DFT results

[r2SCAN meta-GGA] a Si vacancy with added 4 H near the interface of SiO2 on Si(001) (model 3), 3.4 Å into the Si from interface 1 (remark: one site in one model; shallow levels aren't counted): single stable charge state over the full range of E_F in the Si gap = 0.00 e
[TASK] O-vacancy defect near the interface between HfO₂ and Si(001), 2.6 Å from the lower Si(001) interface (interface 2) into the amorphous HfO₂, bonded to 3 Hf atoms (remark: one site in one model; shallow levels aren't counted; a lower structure may be missing): single stable charge state over the full range of E_F in the Si gap = 2 e
[HISS] Si dangling bond (backed by two N and one O) with added NH2 near the interface of Si4O5N2 on Si(001), distance from interface 1 into the amorphous Si₄O₅N₂: 1.9 Å (remark: one site in one model; shallow levels aren't counted; a lower structure may be missing): single stable charge state over the full range of E_F in the Si gap = 0.00 e
[HISS] O vacancy near the interface of HfO₂/SiO₂ on the (001) surface of Si, 0.2 Å into the Si from interface 4, the lower (001) face of Si against SiO2, at a site bonded to 2 Si (remark: one site in one model; shallow levels aren't counted): single stable charge state over the full range of E_F in the Si gap = 0.00 e